Computed values

LiZn (Pm-3m), (110) surface, 17.2 Å film by PET-OMat-S (machine-learned potential) -> surface formation energy 0.6 J/m2
(110) K surface (#229), 14.9 Å thick layer by DFT-PBE -> surface formation energy 0.1 J/m2 [experiment: K (Im-3m): mean surface energy = 0.12 J/m²]